Computed values

With HSEsol+SOC, we obtain for SiTa (Pnma) (uniaxial strain ε = +0.5% along [001]) a V/N of 15 Å³ per atom.